Computed values

Calculations on an isolated sheet of HfSSe (P3m1) (2 layers) with HSE06@PBE yield a theoretical smallest direct gap of 2.538 eV. Calculations on Br substituting for I (3-fold site) in YPd3N2I2 (Cc) (1 in 8) with r2SCAN+rVV10 yield a density of states within about 0.4 eV of the Fermi level of 0.350 states/eV per atom. Calculations on Mn3VAl2B4 (Cm) with MACE-MPA-0 (machine-learned potential) yield a shear modulus (Hill average) of 141.7 GPa, a Young's modulus (Hill average) of 351.2 GPa, a highest zone-centre vibration of the computed cell of 778.9 cm⁻¹, an energy of mixing from Mn2AlB2 and V2AlB2 in the Cmmm structure of 21.28 meV/atom, a Poisson's ratio (Hill average) of 0.239 and a longitudinal speed of sound in a polycrystal of 8.618 km/s. Calculations on the (100) surface plane of Ca₃H₂I₄ (I4/mmm) (8.9 Å film) with PBEsol yield an electron affinity of 3.00 eV. With HSE06@PBE, we obtain for the (10-10) surface plane of AgCl (P6₃mc) (10.9 Å film) a theoretical band gap of 2.76 eV. Experimentally, bulk AgCl (Fm-3m) has a band gap of 3.2 eV (indirect). Calculations on Ca₄OF₆ (P4₂/nmc) with PBEsol yield a volume of 14.3 Å³ per atom. Calculations on CsO₂ (I4/mmm) (under -2% of biaxial strain in the (001) plane) with BLYP yield a density of states within about 0.4 eV of the Fermi level of 1.449 states/eV per atom. With PBE, we obtain for the (110) surface plane of YAlSi (Cmcm) (14.9 Å film) a density of states within about 0.2 eV of the Fermi level of 0.458 states/eV per atom.